Calculated properties

Si on B's site next to interstitial H in h-BN (P63/mmc) (at the measured lattice, charge +1, spin 1/2, about Cs symmetry, nucleus: N with 3 B at 1.45 to 1.46 Å, 2.84 Å from the atom with the most spin) was studied in HSE (remark: this charge is never the stable one), where its principal ¹⁴N hyperfine value (smallest in size) equals 12.6 MHz, its principal ¹⁴N hyperfine value (middle in size) equals 12.7 MHz, its principal ¹⁴N hyperfine value (largest in size) equals 27.9 MHz and its core-polarization part of the isotropic ¹⁴N hyperfine coupling equals -4.65 MHz.
Y replacing Al neighboring a native N interstitial (Y_Al–N_i) in aluminum nitride (AlN) (charge +2, spin 1/2, about C1 symmetry, nucleus: N with 1 N at 1.19 Å, 1 Al at 1.88 Å and 1 Y at 2.35 Å, part of the defect and with the most spin) was studied in PBEsol on HSE06 geometries, where its isotropic ¹⁴N hyperfine coupling a equals 7.60 MHz, its axial ¹⁴N hyperfine coupling b (A∥ = a + 2b) equals 25.7 MHz, its quadrupole coupling eQVzz/h of ¹⁴N equals 3.97 MHz and its net spin on the atom (in its Voronoi cell) equals 0.476 electrons.